DFT results

Within DD-RSH-CAM, a sodium-on-cadmium substitution in zinc-blende CdS (F-43m, no. 216) (remark: this method missed its lab check) is found to have a (-1/+1) thermodynamic transition level above the valence band edge of 0.71 eV and a (-1/+1) thermodynamic transition level below the conduction band edge of 1.97 eV.

Within r2SCAN, an osmium-on-zirconium substitution in monoclinic O2Zr (net spin 1 μB at charge -1 and 0 μB at charge -2) (remark: this method missed its lab check) is found to have a (-2/-1) thermodynamic transition level above the valence band edge of 3.62 eV and a (-2/-1) thermodynamic transition level below the conduction band edge of 0.53 eV.

Within r²SCAN+rVV10 with HSE06 band edges, interstitial Ti in As2Se3 (C2/m) (remark: a lower state may be missing; the guest may have taken a host atom's site; less sure for a partly filled d or f shell; a charge may not be stable; this method missed its lab check) is found to have a (+3/+4) thermodynamic transition level above the valence band edge of 0.36 eV, a (+3/+4) thermodynamic transition level below the conduction band edge of 0.70 eV, a (+2/+3) thermodynamic transition level above the valence band edge of 0.38 eV and a (+2/+3) thermodynamic transition level below the conduction band edge of 0.68 eV.

Within r²SCAN+rVV10 + SOC, Hf vacancy in freestanding monolayer 1T-HfS2 (remark: the same atoms are lower as another defect; one charge is never the lowest in HSE06 (negative U); such values missed their lab check) is found to have a (+1/+2) thermodynamic transition level above the valence band edge of -0.11 eV, a (+1/+2) thermodynamic transition level below the conduction band edge of 1.67 eV and a defect level ε(+2/+1) with respect to the vacuum level of -6.75 eV.

A sodium-on-gallium substitution in beta-Ga2O3 (C2/m, no. 12) (on the 4i site with 6 O neighbours at a mean 1.99 Å) was studied in DD-RSH-CAM (remark: the host's gap may be too wide), where its (+3/+4) thermodynamic transition level above the valence band edge equals 1.26 eV, its (+3/+4) thermodynamic transition level below the conduction band edge equals 4.48 eV, its (-1/+1) thermodynamic transition level above the valence band edge equals 1.80 eV, its (-1/+1) thermodynamic transition level below the conduction band edge equals 3.94 eV, its (-2/-1) thermodynamic transition level above the valence band edge equals 2.81 eV and its (-2/-1) thermodynamic transition level below the conduction band edge equals 2.93 eV.

Within r2SCAN, a germanium-on-gallium substitution paired with hydrogen in an interstitial position in gallium nitride GaN (net spin 1 μB at charge +1 and 0 μB at charge 0, in a metastable form at charge +1) (remark: one charge is never the lowest (negative U); the pair isn't bound at some charges; this method missed its lab check) is found to have a (0/+1) thermodynamic transition level above the valence band edge of 0.76 eV and a donor ionization energy (0/+1) of 1.61 eV.

Within PBEsol on r²SCAN geometries, an extra Zn atom in hydrogenated amorphous silicon nitride (SiN:H) with 20% H (mean over cells' lowest sites) (remark: not checked against measurements; the glass is a bond-switching model; the guest binds to a flaw of the glass in some cells) is found to have a (0/+2) thermodynamic transition level above the valence band edge of 1.31 eV.

Within r²SCAN+rVV10, H interstitial impurity inside a free-standing trigonal-prismatic (2H) MoSe2 monolayer (remark: such values missed their lab check) is found to have a (0/+1) thermodynamic transition level above the valence band edge of 1.05 eV, a donor ionization energy (0/+1) of 0.52 eV, a defect level ε(+1/0) with respect to the vacuum level of -4.53 eV, an acceptor ionization energy (-1/0) of 1.79 eV, a (-1/0) thermodynamic transition level below the conduction band edge of -0.22 eV and a defect level ε(0/-1) with respect to the vacuum level of -3.79 eV.

Within G0W0@r²SCAN + r²SCAN relaxation energies, a tin-on-carbon substitution in 4H-CSi (on the 2b site with 4 Si neighbours at a mean 1.88 Å) (remark: a charge may not be stable; an unsure finite-size correction; the host's gap may be too narrow; not converged with the cell's size; not checked against measurements) is found to have a (+2/+3) thermodynamic transition level above the valence band edge of 0.18 eV.

A nickel-on-boron substitution in zinc-blende BP was studied in r²SCAN with HSE06 band edges (remark: less sure for a partly filled d or f shell; a charge may not be stable; this method missed its lab check), where its (-2/-1) thermodynamic transition level above the valence band edge equals 1.94 eV and its (-2/-1) thermodynamic transition level below the conduction band edge equals 0.02 eV.

A rhodium-on-gallium substitution in gallium arsenide GaAs was studied in G0W0@r²SCAN + r²SCAN relaxation energies (remark: spin-orbit coupling matters here, and is left out; less sure for a partly filled d or f shell; not converged with the cell's size; not checked against measurements), where its (0/+1) thermodynamic transition level above the valence band edge equals 0.57 eV and its acceptor ionization energy (-1/0) equals 0.96 eV.

Titanium in an interstitial position in ordered InAs0.25P0.75 (P-43m, no. 215) (an ordered alloy) was studied in HSE06 (remark: a lower state may be missing; less sure for a partly filled d or f shell; this method missed its lab check), where its (+2/+3) thermodynamic transition level above the valence band edge equals 0.42 eV, its (+2/+3) thermodynamic transition level below the conduction band edge equals 0.72 eV, its (+1/+2) thermodynamic transition level above the valence band edge equals 1.06 eV and its (+1/+2) thermodynamic transition level below the conduction band edge equals 0.08 eV.

Within r²SCAN+rVV10, a vacancy of W beside an adatom of H in free-standing monolayer 2H-WS2 (remark: such values missed their lab check) is found to have a (0/+1) thermodynamic transition level above the valence band edge of 0.17 eV, a donor ionization energy (0/+1) of 1.81 eV, a defect level ε(+1/0) with respect to the vacuum level of -5.79 eV, an acceptor ionization energy (-1/0) of 1.15 eV, a (-1/0) thermodynamic transition level below the conduction band edge of 0.82 eV and a defect level ε(0/-1) with respect to the vacuum level of -4.80 eV.

A hafnium-on-indium substitution in indium arsenide InAs was studied in r²SCAN+rVV10 with HSE06 band edges + a hydrogenic model with r²SCAN's band mass (remark: spin-orbit coupling matters here, and is left out; less sure for a partly filled d or f shell; this method missed its lab check), where its (0/+1) thermodynamic transition level above the valence band edge equals 0.42 eV and its donor ionization energy (0/+1) equals 0.00 eV.

Within r2SCAN, interstitial Mg in a-SiOₓ with stoichiometry parameter x = 1.5 (mean over cells' lowest sites) (remark: not checked against measurements; the glass is a bond-switching model) is found to have a (+1/+2) thermodynamic transition level above the valence band edge of 1.23 eV and a (0/+1) thermodynamic transition level above the valence band edge of 1.30 eV.

Within rev-vdW-DF2, Sb on In's site in free-standing monolayer InSe (remark: its spin or shape changed in this method; such values missed their lab check) is found to have a (0/+1) thermodynamic transition level above the valence band edge of 0.43 eV, a donor ionization energy (0/+1) of 1.04 eV and a defect level ε(+1/0) with respect to the vacuum level of -5.73 eV.